Hf adatom on a free-standing 1T-HfS<sub>2</sub> monolayer with a nearest-neighbour S divacancy across the layer, one vacancy in the top and one in the bottom face by rev-vdW-DF2 on r2SCAN+rVV10 geometries (remark: the same calculation in r2SCAN+rVV10 missed its lab check) => E<sub>TS</sub> (through-sheet penetration, free atom = 0) -3.73 eV, energy at the top of the pass-through path measured from the adatom state on the pristine monolayer 1.18 eV
gas-phase formation of SiF<sub>2</sub>(CH<sub>2</sub>CH<sub>3</sub>)<sub>2</sub> and Zn(C<sub>2</sub>H<sub>5</sub>)F from SiF<sub>3</sub>CH<sub>2</sub>CH<sub>3</sub> and Zn(C<sub>2</sub>H<sub>5</sub>)<sub>2</sub> via ligand exchange by PW6B95-D3(BJ)//ωB97X-D3(BJ) (remark: not checked against measurements) => 298 K activation enthalpy for the singlet channel measured from the separated-reactant asymptote 93.9 kJ/mol